First-principles data

Task: estimate the Boltzmann equation in r2SCAN result for Cu₂GaRhO₄ (R3̄m, #166) (temperature: 300).
Answer: avg. lattice thermal conductivity (LTC) at 300 K with the r2SCAN meta-GGA 35.4 W m⁻¹ K⁻¹, 300 K lattice thermal conductivity (LTC) in the lowest-κ direction from r2SCAN Boltzmann transport calculations 27.74 W m⁻¹ K⁻¹, max/min LTC anisotropy at 300 K (DFT-r2SCAN + BTE) 1.83, average phonon linewidth-to-frequency ratio at 300 K from the Boltzmann transport equation with r2SCAN 1.2 % and wave-like tunneling fraction of the lattice thermal conductivity at 300 K from the Boltzmann transport equation with r2SCAN 1 %

Q: What does Boltzmann equation in r2SCAN give for LiCaVO₄ (Cmcm, #63) (temperature: 300)?
A: The avg. lattice thermal conductivity (LTC) at 300 K with the r2SCAN meta-GGA is 5.4 W m⁻¹ K⁻¹, the 300 K lattice thermal conductivity (LTC) in the lowest-κ direction from r2SCAN Boltzmann transport calculations is 4.39 W m⁻¹ K⁻¹, the max/min LTC anisotropy at 300 K (DFT-r2SCAN + BTE) is 1.36, the average phonon linewidth-to-frequency ratio at 300 K from the Boltzmann transport equation with r2SCAN is 3.7 % and the wave-like tunneling fraction of the lattice thermal conductivity at 300 K from the Boltzmann transport equation with r2SCAN is 8 %.